DFT results

According to PBE, plumbous fluoride (space group Fm-3m, no. 225) has a theoretical density of 7.54 g cm⁻³, an E_hull (compound itself excluded from the hull) of -229 meV/atom and a cohesive energy per atom of 4.12 eV/atom. As measured, PbF2 (Fm-3m) has a density of 7.79 g/cm³ (fluorite, single crystal, 300 K, X-ray density). As measured, PbF2 (PbCl2 type, Pnma) has a cohesive energy of 244.2 kcal/mol.

According to r2SCAN, Zr2NiAs (space group Pmmn) has a cell volume per atom of 18 Å3/atom.

According to r²SCAN+U, Mn3Cs4Cl12 (space group Im-3m, no. 229) has a cell volume per atom of 28 Å3/atom.

At the r2SCAN level, FeLi2NaAs2 (space group I-42d, no. 122) shows a cell volume per atom of 19 Å3/atom.